According to ωB97M-V//r²SCAN+rVV10, the reaction H2(g) → H* + H* (dissociative adsorption; H goes to the Al adatom and H to the N rest atom) at an adatom and the nearest rest atom (bare Al and bare N) on clean AlN(000$\bar{1}$) surface with aluminum adatoms in a (2×2) arrangement (1.00 nm² surface cell) (remark: r2SCAN+rVV10 missed its lab check on barriers) has an activation energy from the adsorbed state of 0.58 eV, an energy of the transition state above the separated reactants of 0.36 eV and a barrier for the reverse reaction of 3.07 eV.
According to r²SCAN ΔSCF, the $\mathrm{Al_{Zr}}$–$\mathrm{H_{i}}$ complex in monoclinic zirconium(IV) oxide (charge -2, atom: Zr with 1 H at 1.96 Å and 7 O at 2.10 to 2.34 Å, 2.0 Å from the defect) (remark: such values missed their lab check, which had only other elements) has a Zr 3d core-electron binding energy shift (ΔCEBE) relative to the pristine lattice of -0.72 eV, a Zr 3d initial-state CLS vs. defect-free bulk of -0.53 eV and a core-hole screening component of the zirconium 3d XPS chemical shift vs. the defect-free crystal of -0.19 eV.
According to LAK with a full core hole on r²SCAN geometries, an O atom (neighbours Ga at 1.86 Å (which has 4 O), Ga at 1.92 Å (5 O), In at 2.14 Å (6 O)) in amorphous In-Ga-O with In:Ga = 3:1 (pristine, quenched model 2, 1 eV broadening, energies calibrated against the measured ZnO peak) (remark: such values missed their lab check; a learned potential made the glass) has a rising-edge energy at 0.25 Mb in the O K-edge absorption spectrum of 531.74 eV, a normalized first moment of the O K-edge XAS spectrum over 528–548 eV of 539.20 eV, an oxygen K-edge absorption peak energy (1st of 5 peaks) of 533.3 eV, a position of the 2nd of 5 oxygen K-edge absorption peaks of 539.3 eV, a hν at O K-edge XAS peak 3 of 5 of 541.6 eV and an oxygen K-edge absorption peak energy (4th of 5 peaks) of 544.3 eV.
At the r²SCAN level, indium interstitial in amorphous Ti$_{37}$Al$_{27}$C$_{36}$ (optimized from starting points in the largest free-volume pockets, avg. over sites) (remark: a learned potential made the glass) shows a magnetic moment on In at the transition state for the lowest-energy-barrier hop of 0.0 Bohr magnetons and a d$_{min}$(In–X), X = any atom, at the lowest-energy-barrier saddle point of 2.53 Å.
According to rev-vdW-DF2 + harmonic transition-state theory, near-surface diffusion of atomic N into the Mo(110) slab (N overlayer of areal density 5.3 nm⁻² (3 atoms per cell), most weakly held atom penetrating from its optimal site no more than 2.15 Å beneath the surface to its optimal site 2.15 to 4.3 Å beneath it, remainder left adsorbed) (remark: not checked against measurements) has a log₁₀[k(200 °C)/s⁻¹] of -3.0, a log₁₀[k(300 °C)/s⁻¹] of -0.2 and a log₁₀[k(400 °C)/s⁻¹] of 1.8.
According to transition-state theory with Eckart tunneling on r²SCAN-D4//ωB97X-D3(BJ), GeCl$_4$ + CH$_3$ → GeCl$_3$ + CH$_3$Cl (abstraction, gas phase) has a decadic logarithm of the reaction rate constant in cm³ per molecule per second at 100 °C in the high-pressure limit of -19.7, a decadic logarithm of the reaction rate constant in cm³ per molecule per second at 200 °C in the high-pressure limit of -18.2, a decadic logarithm of the reaction rate constant in cm³ per molecule per second at 300 °C in the high-pressure limit of -17.2 and a decadic logarithm of the reaction rate constant in cm³ per molecule per second at 400 °C in the high-pressure limit of -16.5.
According to binary-encounter-Bethe (BEB) theory on Hartree-Fock orbitals with an ωB97M-V threshold, gaseous GeCl2(NMe2) (name: dichloro(dimethylamido)germanium) (remark: not checked against measurements; its ionization threshold is unsure) has an electron-impact total ionization cross section (TICS) at 10 eV of 0.202 Å², an electron-impact total ionization cross section (TICS) at 12 eV of 0.577 Å², an electron-impact total ionization cross section (TICS) at 15 eV of 2.15 Å², an electron-impact total ionization cross section (TICS) at 20 eV of 5.87 Å², an electron-impact total ionization cross section (TICS) at 30 eV of 11.3 Å² and an electron-impact total ionization cross section (TICS) at 50 eV of 15.7 Å².
According to DD-PBE0 on HSE06 geometries, the point defect $\mathrm{F_{i}}$ in c-diindium trioxide (charge 0, spin 1/2, about C1 symmetry, nucleus: In with 6 O at 2.11 to 2.24 Å, 4.64 Å from the atom with the most spin) has a ¹¹⁵In nuclear quadrupole coupling constant of 113 MHz and a spin density integrated over the atom's Voronoi cell of 0.000 electrons.
According to r²SCAN+rVV10, h-BN-like Al$_{0.67}$Sc$_{0.33}$N with 8.33% Ga substitution on the cation sublattice, layers constrained to be planar (0% biaxial strain relative to the wurtzite phase's (0001) plane, one Al$_{28}$Sc$_{16}$Ga$_4$N$_{48}$ SQS cell) (remark: not checked against measurements) has a total energy relative to the wurtzite-structure film of 244.8 meV per formula unit.
At the HSE06 level, interstitial H in BN (space group F-43m) (charge 0, spin 1/2, about C3v symmetry, nucleus: B with 4 N at 1.54 to 1.57 Å, 2.23 Å from the atom with the most spin, mean of 3 alike) (remark: in a test radical the isotropic part was over 25% off the all-electron value) shows an A(¹¹B) principal value (smallest in magnitude) of 12.6 MHz, an intermediate-magnitude principal value of the ¹¹B hyperfine tensor of 15.1 MHz, a largest-magnitude principal value of A(¹¹B) of 16.1 MHz and a core spin-polarisation contribution to the ¹¹B Fermi contact term of -0.11 MHz.
According to GGA-PBEsol, the C11b MoSi$_2$ grain boundary (asymmetric, 56°, planes ($\bar{1}$ 1 $\bar{1}$0)/(1 0 1)) (remark: not checked against measurements) has a grain-boundary energy γ$_{GB}$ of 2.46 J m⁻².
At the r²SCAN+rVV10//rev-vdW-DF2 level, monoclinic hafnium(IV) chloride (HfCl$_4$) (space group P2/c) (remark: not checked against measurements; has imaginary modes) shows a formation energy from the elements of -2.2 eV per atom. Measurements on it find a formation enthalpy of -991.6 kJ/mol.